First-principles data

beta-N4Si3 [P63/m], Fe on the Si site, charge +1, spin 5/2, about Cs symmetry, nucleus: N with 2 Si at 1.70 to 1.72 Å and 1 Fe at 1.84 Å, 1.84 Å from the atom with the most spin, mean of 2 alike by HSE (remark: a state with opposed spins is lower; not HSE06's ground state) -> smallest-magnitude principal value of the ¹⁴N hyperfine tensor 1.52 MHz, ¹⁴N HFC principal value Aii (second largest in magnitude) 2.01 MHz, ¹⁴N HFC tensor principal value of greatest magnitude 5.30 MHz, core contribution to A_iso(¹⁴N) -1.20 MHz